Computed values

Within r²SCAN+rVV10, DyRu2Si2 (I4/mmm) (partner: Cu(001), face: (1 1 2)) is found to have a Wad on Cu(001) (r²SCAN+rVV10) of 3.46 J m-2, a r2SCAN+rVV10 wetting ratio with Cu(001) of 0.84 and an interface energy with Cu(001) (r2SCAN+rVV10) of 1.02 J m-2.